Computed values

When Li2MgPt2Si2 in R-3m is calculated with r²SCAN, the average Bader volume per Li atom is 3.5 Å3, the average Bader volume per Mg atom is 5.2 Å3, the average Bader volume per Pt atom is 29.8 Å3 and the average Bader volume per Si atom is 17.0 Å3.
When MgTi2MnIr2Ga2 in P-4m2 is calculated with r²SCAN, the per-atom electron population of the occupied Ti(3d) states is 3.0, the centre of gravity of the occupied Ti 3d states with respect to the Fermi energy is -2.40 eV, the per-atom electron population of the occupied Mn(3d) states is 5.6, the centre of gravity of the occupied Mn 3d states with respect to the Fermi energy is -3.34 eV, the per-atom electron population of the occupied Ir(5d) states is 8.0 and the centre of gravity of the occupied Ir 5d states with respect to the Fermi energy is -3.51 eV.
We ran r²SCAN+rVV10 shifted to the HSE06 gap on Tl3SeF in P21/m and found that its b-axis refractive index at 589 nm is 3.35, its refractive index at 589 nm approximately along c* is 3.57 and its principal refractive index at 589 nm (7° from a) is 4.10.
When RbScGeCl6 in P312 is calculated with HSE, the calculated electronic band gap is 4.35 eV.
We ran r²SCAN on ScZrGa in P63/mmc and found that its per-atom electron population of the occupied Sc(3d) states is 1.8, its centre of gravity of the occupied Sc 3d states with respect to the Fermi energy is -1.38 eV, its per-atom electron population of the occupied Zr(4d) states is 3.1, its centre of gravity of the occupied Zr 4d states with respect to the Fermi energy is -1.37 eV, its per-atom electron population of the occupied Ga(4s) states is 1.2 and its centre of gravity of the occupied Ga 4s states with respect to the Fermi energy is -6.44 eV.
We ran r²SCAN+U on V4O3F9 in P1 and found that its per-atom electron population of the occupied V(3d) states is 2.9, its centre of gravity of the occupied V 3d states with respect to the top of the valence band is -3.50 eV, its per-atom electron population of the occupied O(2p) states is 4.6, its centre of gravity of the occupied O 2p states with respect to the top of the valence band is -3.92 eV, its per-atom electron population of the occupied F(2p) states is 5.6 and its centre of gravity of the occupied F 2p states with respect to the top of the valence band is -4.92 eV.
When C12H8N2O6S in Pmn21 is calculated with r²SCAN+rVV10, the density of states effective mass for electrons is 5.1 m_e, the N_c at 300 K is 2.9e+20 per cm³, the energy of the next conduction band above the lowest one is 0.00 eV, the effective hole mass is 16 m_e, the hole density-of-states effective mass is 15 m_e and the N_V (300 K) is 1.4e+21 per cm³.
We ran r²SCAN on KYF4 in P31 and found that its formation energy from the elements is -4.01 eV/atom.
When NaCuPuS3 in Cmcm is calculated with r²SCAN, the saturation magnetization is 0.36 T.
We ran r²SCAN on Pd15PtIn4 in P4/mmm and found that its cell volume per atom is 15.8 Å3/atom.
When Nb2CrIr9 in P4/mmm is calculated with r²SCAN, the ρλ along the worst axis is 14.9 ×10⁻¹⁶ Ω m² and the transport spin polarization is -8 %.
We ran r²SCAN on ScAm2TaO7 in Imma and found that its Am-site μ_spin magnitude (incl. SOC) is 5.20 μ_B and its total spin mag. moment incl. SO coupling is 11.70 μB per formula unit.
We ran r²SCAN+U on Ce4ReBr5 in C2/m and found that its Ce-site μ_spin magnitude (incl. SOC) is 1.02 μ_B, its Re-site μ_spin magnitude (incl. SOC) is 0.13 μ_B and its total spin mag. moment incl. SO coupling is 4.61 μB per formula unit.
We ran r²SCAN+rVV10 on Rb2PtSeS in Imm2 and found that its density of states effective mass for electrons is 2.8 m_e, its N_c at 300 K is 1.2e+20 per cm³, its energy of the next conduction band above the lowest one is 1.98 eV, its effective hole mass is 1.3 m_e, its hole density-of-states effective mass is 2.5 m_e and its N_V (300 K) is 9.9e+19 per cm³.
When Cs2MgH4 in Pnma is calculated with r²SCAN, the principal EFG component V_zz at the Mg site is 0.37 ×10²¹ V/m², the η_Q(Mg) is 0.37, the magnitude of the Mg quadrupole coupling constant is 1.80 MHz and the highest nuclear quadrupole resonance frequency of magnesium is 0.526 MHz.
We ran r²SCAN on BaMgAgSn2 in I-4m2 and found that its ε_1 at 633 nm is 4.7 and its dielectric loss factor ε″ at 633 nm wavelength is 14.
When MnFe2Pd9 in P4/mmm is calculated with r²SCAN, the bulk elastic modulus is 179 GPa.
When Fe2Ti3W(PO4)6 in P1 is calculated with r²SCAN+U, the effective mass of holes at 20° to the c-axis is 37 m_e.
When Ag2ZnAlSe4 in I-4 is calculated with r²SCAN+rVV10, the centre of gravity of the occupied Se 4p states with respect to the Fermi energy is -2.62 eV.
We ran r²SCAN on Zr4Ti in Ibam and found that its free-carrier plasma energy without interband screening is 2.45 eV, its smallest eigenvalue of the unscreened plasma frequency tensor is 2.40 eV, its position of the lowest plasmon resonance is 16.41 eV, its plasmonic figure of merit −ε′/ε″ at 633 nm is 0.02, its solar absorptance of an opaque sample is 38 % and its visible light transmittance of a 10 nm film is 17 %.
When Y2Au4InAl3 in P-4m2 is calculated with r²SCAN, the wavelength of the reflectance dip is 410 nm and the reflectance at the dip is 40 %.
When CaPdZn2Ga in Imm2 is calculated with r²SCAN, the ρλ along the worst axis is 14.8 ×10⁻¹⁶ Ω m².
When ScZr6Fe2 in C2/m is calculated with r²SCAN, the cell volume per atom is 20.4 Å3/atom.
We ran HSE on RbSrAsS4 in P21/m and found that its calculated min. direct gap is 3.11 eV and its calculated band gap including spin-orbit coupling is 3.11 eV.